| compound | symmetry | case | theory | remark | average electron effective mass [m_0] | experiment |
|---|---|---|---|---|---|---|
| HfSnO₄ | P2₁/m, No. 11 | - | DFT-PBEsol | - | 0.41 | - |
| In3Al4P3As4 | R3m | - | DFT (LDA) | - | 0.08 | - |
| InGaAl2N4 | P-6m2 | at 2 GPa | DFT (LDA) | - | 0.18 | - |
| rh-indium(III) oxide | - | - | DFT-PBE | - | 0.15 | In2O3 (Ia-3): electron mass 0.3 m_e (crystalline) |
| MoSSe | Cm, No. 8 | +1.5% biaxial strain in the (100) plane | GFN1-xTB (tight binding) | doubtful: it relaxed to a cell whose proportions differ from the given one's by over 8% | 0.83 | - |
| WMoO₆ | P2₁, No. 4 | - | r²SCAN+rVV10 | doubtful | 0.49 | - |
| Hf₃ZrO₈ | P2/m, No. 10 | at 3 GPa | LAK | doubtful | 1.04 | - |
| α-V2O5 | Pmmn | -1.5% biaxial strain in the (100) plane | DFT (LDA) | doubtful: it relaxed to a cell whose proportions differ from the given one's by over 8% | 2.13 | - |
| cuprite copper(I) oxide | - | -2% uniaxial strain along [110] | DFT-PBEsol | - | 0.97 | unstrained Cu2O (cuprite, Pn-3m): electron mass 0.99 m_e (polaron mass, before polaron correction) |
| beta-germanium(IV) nitride | P6₃/m, No. 176 | +2.25% uniaxial strain along [1-100] | DFT-PBE | - | 0.20 | - |
| Sc₄InN₅ | R3̄m, No. 166 | - | DFT-PBE | - | 0.38 | - |
| Sr₂PbZrO₆ | Fm3̄m, No. 225 | - | WC | - | 0.36 | - |
| SnSi₂ | Imm2, No. 44 | +1.12% shear strain between [010] and [001] | rev-vdW-DF2 | doubtful: the k-points may have missed a band edge, or a crossing of bands | 0.22 | - |
| YGaN₂ | P3m1, No. 156 | - | vdW-DF-cx | - | 0.14 | - |
| Al₂B₃N₅ | R3m, No. 160 | +3% uniaxial strain along [0001], other dimensions held | DFT-PBE | - | 0.47 | - |
| Zn3STe2 | C222 | -2.4% biaxial strain in the (001) plane | DFT-PBEsol | - | 0.11 | - |
| Cs3Cl2Br | Immm | - | DFT-PBE | - | 0.41 | - |
| In₃ScAl₂N₆ | P31m, No. 157 | -2.4% uniaxial strain along [11-20] | DFT (r2SCAN) | - | 0.22 | - |
| α-quartz silicon dioxide | P3₂21, No. 154 | at 1.5 GPa | DFT-PBE | - | 0.49 | SiO2 (amorphous): electron mass 0.5 m_e (film, tunnelling effective mass, thermally grown thin oxide, Fowler-Nordheim tunnelling) |
| CdZnSi₂O₆ | R3, No. 146 | +1.5% biaxial strain in the (0001) plane | DFT-PBEsol | - | 0.30 | - |
| Ga₆AlP₂As₅ | R3m, No. 160 | -1% uniaxial strain along [0001] | DFT (LDA) | - | 0.06 | - |
| vacancy-ordered double perovskite cesium hexachlorotellurate | Fm3̄m, No. 225 | -1% biaxial strain in the (001) plane | DFT (r2SCAN) | - | 0.66 | - |
| Sc2GaAlO6 | P-6m2 | at 4 GPa | DFT (LDA) | - | 0.59 | - |
| MgZnO2 | Pmc21 | +1.6% uniaxial strain along [100], other dimensions held | DFT-PBEsol | - | 0.26 | - |
| Sc₂LuAlO₆ | P6̄m2, No. 187 | at 3 GPa | LAK | - | 0.62 | - |
| YScIn₂N₄ | P2/m, No. 10 | - | DFT (LDA) | - | 0.42 | - |
| ScBN₂ | Pna2₁, No. 33 | - | GLLB-SC | - | 1.07 | - |
| In2Si2O7 | C2/m | +2.4% uniaxial strain along [100], other dimensions held | PBE+D3 | - | 0.34 | - |
| CsRbSnI₆ | F4̄3m, No. 216 | - | DFT-PBE | doubtful: the gap is so narrow that the bands may be inverted | 0.23 | - |
| Pb₃ZrTi₂O₉ | Pm, No. 6 | -1% uniaxial strain along [010] | DFT (r2SCAN) | doubtful | 1.22 | - |
| cubic barium chloride | - | +1% uniaxial strain along [001] | GLLB-SC | doubtful | 0.90 | - |
| α-sodium metaaluminate | - | -0.5% uniaxial strain along [1-100] | DFT-PBE | - | 0.39 | - |